DFT results

rev-vdW-DF2 predicts that ethanethiol on the clean Ru(10-10) surface (molecular adsorption, coverage 1.09 nm⁻²) (remark: at best metastable, as a reacted form is lower in r2SCAN+rVV10) has a shortest bond from adsorbate S to surface Ru of 2.32 Å.